Computed values

compound & space group & system & functional & energy relative to the unstrained cell [meV/atom] & mean in-plane stress, positive in tension [GPa] \\
\hline
lead zirconium titanium oxide (Pb$_{2}$ZrTiO$_{6}$) & Pmm2 & -1% (010) biaxial strain & LDA & 1.941 & -2.405 \\
In4PAs2Sb & Cm & -2.25% biaxial strain in the (001) plane, other dimensions held & MACE-MPA-0 (machine-learned potential) & 11.54 & -2.845 \\
SrBaRhO4 & I4mm & -1.2% biaxial strain in the (001) plane & PBEsol & 4.294 & -3.924 \\
strontium lead neodymium oxide (SrPbNd$_{4}$O$_{8}$) & Amm2 & +3% (010) biaxial strain, out-of-plane dimension fixed & PET-OMat-S (machine-learned potential) & 19.09 & 5.415 \\